tetragonal Y$_2$PdZn$_3$Ga$_4$ (P$\bar{4}$m2) / r2SCAN meta-GGA / shear modulus 39.0 GPa / E-modulus 103 GPa / negative ratio of transverse to axial strain 0.32 / D$_{calc}$ 7.00 g/cm³ / bulk modulus under hydrostatic loading 92.3 GPa / universal anisotropic index 0.24
tetragonal TiW$_2$Ir$_9$ (P4/mmm) / r2SCAN meta-GGA / shear modulus 231 GPa / E-modulus 569 GPa / negative ratio of transverse to axial strain 0.23 / D$_{calc}$ 20.6 g/cm³ / bulk modulus under hydrostatic loading 354 GPa / universal anisotropic index 0.19